Computed values

Compound & Space group & Case & Functional & Remark & Formation enthalpy [eV] \\
\hline
FeGdSi & P4/nmm & neutral missing Si atom (v_Si), 24-atom simulation cell, with respect to the elemental phases & MACE-MPA-0 (machine-learned potential) & - & 3.72 \\
Al2PdPt8 & P-1 & neutral missing Al atom (v_Al), 33-atom simulation cell, with respect to the elemental phases & r²SCAN+rVV10 & - & 3.45 \\
CuPdZrMg & F-43m & neutral Pd-on-Mg antisite defect (Pd_Mg), 32-atom simulation cell, with respect to the elemental phases & r²SCAN+SOC & doubtful: it includes the strain energy of another functional's geometry & 0.08 \\
Al4NAs3 & C2 & neutral N-on-As antisite (site 1 of 2), 48-atom cell, from the pure elements & DFT-PBEsol & - & -1.48 \\
NiFrBr3 & P63/mmc & neutral missing Br atom (v_Br), 30-atom simulation cell, with respect to the elemental phases & DFT-r2SCAN & - & 2.32 \\
Sn3Pb4S7 & Imm2 & neutral missing Pb atom (v_Pb) (site 3 of 4), 28-atom simulation cell, with respect to the elemental phases & DFT-PBEsol & - & 1.55 \\
Al4CuCo2Ru & P4/mmm & neutral missing Ru atom (v_Ru), 32-atom simulation cell, with respect to the elemental phases & DFT-PBEsol & - & 1.72 \\
Mo3S3Se2Te & P3m1 & neutral missing Mo atom (v_Mo) (next to 6 S), 36-atom simulation cell, with respect to the elemental phases & rVV10 & doubtful & 5.68 \\
TiCoAl & Cmcm & neutral Al vacancy, 36-atom cell, from the pure elements & DFT-r2SCAN & - & 3.18 \\
Co3C2Se2O10 & C2/m & neutral missing Co atom (v_Co) (site 2 of 2), 34-atom simulation cell, with respect to the elemental phases & DFT-PBEsol & doubtful & 0.71 \\
SrRh6SbAs3 & P-6m2 & neutral Rh vacancy (11-fold site), 33-atom cell, from the pure elements & DFT-HSE06 & doubtful: it includes the strain energy of another functional's geometry & 1.36 \\
Sc5GeSe5 & P-1 & neutral missing Se atom (v_Se) (site 1 of 3), 33-atom simulation cell, with respect to the elemental phases & DFT-r2SCAN & - & 4.40 \\
RuBa2N2 & I4/mmm & neutral missing Ru atom (v_Ru), 25-atom simulation cell, with respect to the elemental phases & DFT-PBEsol & - & 1.27 \\
Pd3Au7 & C2/m & neutral Au-on-Pd antisite (next to 10 Au and 2 Pd), 30-atom cell, Au-rich & DFT-PBEsol & - & -0.14 \\
Mg5AuZn2 & Fmmm & neutral Au interstitial, 32-atom cell, from the pure elements & PET-MAD-S 1.6 (machine-learned potential) & - & 0.07 \\
TaFeBa2O6 & Fm-3m & neutral Fe-on-Ta antisite defect (Fe_Ta), 40-atom simulation cell, with respect to the elemental phases & MS-B86bl & not the ground state; doubtful: it includes the strain energy of another functional's geometry & 6.74 \\